Al2SiO5 on GaN(0001), O atom (bonded to 1 Al at 1.72 Å and 1 Ga at 1.83 Å with an angle of 127°; 1.0 Å into the amorphous Al2SiO5 from the interface at the Ga face (0001) of GaN) in a stack / HSE06 (remark: one small model of the interface) / intrinsic-atomic-orbital (IAO) charge of O (ground state) -0.88 e
a-In-Zn-O (cation ratio In:Zn = 1:1), O atom (bonded to 3 In; 3.80 Å from the defect) at an O vacancy holding one H (charge -1; as H on metal; the missing O was bonded to 2 In and 1 Zn; nearest metals In at 1.6 Å, In at 1.8 Å, Zn at 2.3 Å, In at 3.2 Å and In at 3.3 Å) / r²SCAN (remark: such values missed their lab check; a learned potential made the glass; the structure isn't a minimum in HSE06; it may ionize in a larger cell; metals trap two of the electrons, and in HSE06 such forms are almost never as stable as charge +1) / quadrupole coupling C_Q of ¹⁷O 5.47 MHz / field-gradient asymmetry η 0.51
ZrAl in Cmcm, No. 63, at stoichiometry / r²SCAN + transition-state theory with r²SCAN vibrations (remark: this method missed its lab check on diffusion in compounds; a lower path may exist) / Arrhenius activation energy at 300 °C of the net-transport (not tracer) diffusivity of whole formula units (along a) 4.66 eV / log10 of the net-transport (not tracer) diffusivity of whole formula units in cm²/s at 100 °C (along a) -63.4 / log10 of the net-transport (not tracer) diffusivity of whole formula units in cm²/s at 300 °C (along a) -41.5 / log10 of the net-transport (not tracer) diffusivity of whole formula units in cm²/s at 400 °C (along a) -35.4 / prefactor of the net-transport (not tracer) diffusivity of whole formula units (along a) 0.3 cm²/s / activation volume of the net-transport (not tracer) diffusivity of whole formula units (along a) 0.97 atomic volumes
Si–O bond scission in Si(OH)2F-OSiH3, a molecular model of SiO2, via acidic hydrolysis with H3O⁺ in water, no further explicit waters, etchant at 1 mol/L, associative path / r²SCAN-D4/SMD//B3LYP-D4 (remark: this method missed its lab check; with so few waters the separated reactants lie too high, so the etchant seems too reactive) / Gibbs energy of the reactant complex relative to the separated reactants (25 °C) 2.7 kJ/mol / Gibbs energy of the first transition state relative to the separated reactants (Si-O forms and H transfer, 25 °C) 85.2 kJ/mol / Gibbs energy of the intermediate relative to the separated reactants (adduct, 25 °C) 55.7 kJ/mol / Gibbs energy of the second transition state relative to the separated reactants (Si-O breaks, 25 °C) 81.3 kJ/mol / Gibbs energy of the product complex relative to the separated reactants (25 °C) 39.6 kJ/mol
SiCl4 adsorbed on hydroxylated monoclinic HfO2(-111), with 2.3 terminal OH, 2.3 bridging OH and 2.3 H2O per nm², coverage 0.76 per nm², reacted: split into SiCl3 (on Hf and O) and Cl (unbound), 1 Si-Cl bond opened / RPBE-D3//r²SCAN+rVV10 (remark: not checked against measurements; other products may be lower) / reactive adsorption energy from the gas (negative if exothermic) -1.79 eV
bare Ru(0001), reaction HfCp(NMe2)3 → C11H22HfN3* + H* (by C-H scission; HfCp(NMe2)3 = (cyclopentadienyl)tris(dimethylamido)hafnium) at a full inhibitor layer of C6H6 (bound by C6H6 → C6H6*; 2.5 per nm²), less one molecule per cell,, 1.57 nm² cell / r²SCAN+rVV10 (remark: an unconfirmed saddle; the inhibitors move aside, over an unknown barrier) / reacting C-H distance at the transition state 1.50 Å / reacting H-Ru distance at the transition state 1.67 Å / reacting C-Ru distance at the transition state 2.08 Å
normal Zn-O bond near the amorphous SiO2/amorphous InGaZnO4 interface (model 2), 0.1 Å into the amorphous SiO2 from interface 1, total charge 0, reaction: Zn-O + H2O → Zn-OH + H-O / RPBE (remark: one path at one site in one model; the start is hardly a minimum; not checked against measurements) / energy of the initial state relative to the neutral site alone and H2O in the gas 1.30 eV
NbSi2 in P6222, off-center Cl on Nb's site / r²SCAN + defect scattering theory (remark: not checked against measurements) / residual resistivity in the dilute limit (averaged over directions) 70.6 μΩ cm per at.% / residual resistivity in the dilute limit (along a) 87.4 μΩ cm per at.% / residual resistivity in the dilute limit (along c) 36.9 μΩ cm per at.%
vanadium on Mo's site in free-standing monolayer 2H-MoSe2 / HSE06 (remark: such sites, shapes and spins missed their lab check) / net spin moment (charge -1) 0.0 μB / distance from the V atom to its nearest neighbour, Se (charge -1) 2.46 Å / Bader charge of the V atom (charge -1) 1.32 e
a-In-Zn-O (cation ratio In:Zn = 1:3), Zn atom (bonded to 4 O; 3.15 Å from the defect) at an O vacancy (charge 0; the missing O was bonded to 1 In and 3 Zn; nearest metals Zn at 1.7 Å, Zn at 1.9 Å, In at 2.2 Å, Zn at 2.4 Å and Zn at 3.1 Å) / r²SCAN (remark: such values missed their lab check; a learned potential made the glass; it may ionize in a larger cell) / quadrupole coupling C_Q of ⁶⁷Zn 19.8 MHz / field-gradient asymmetry η 0.86
tetragonal (P42/nmc) HfO2 with Ba on 3.12% of the cation sites and compensating vacancies on 1.56% of the O sites, clamped to the polar phase's (111) plane at 0% biaxial strain, in its own lowest orientation, one quasi-random Hf31BaO63 cell / r²SCAN+rVV10 (remark: the tetragonal cell is distorted, and is tetragonal only on average) / volume per cation site 33.19 Å³ / mean in-plane stress (positive if tensile) -0.7 GPa
clean CoSi2(111) with the surface stacking sequence Si/Co/Si, Cl atom (bonded to Si and Co of the surface) of reacted Si2Cl6 (split into Cl5Si2 (on Co) and Cl (on Co and Si)), surface coverage 0.91 nm⁻² / r²SCAN ΔSCF on r²SCAN+rVV10 geometries (remark: not checked against measurements; other products may be lower) / core-level Cl 2p3/2 binding-energy shift (relative to Cl bonded to Si in gaseous Si2Cl6, after adding the adsorbate-free surface's work function) -2.44 eV / initial-state part of the Cl 2p3/2 shift (relative to Cl bonded to Si in gaseous Si2Cl6, after adding the adsorbate-free surface's work function) 0.45 eV / final-state (screening) part of the Cl 2p3/2 shift (relative to Cl bonded to Si in gaseous Si2Cl6, after adding the adsorbate-free surface's work function) -2.89 eV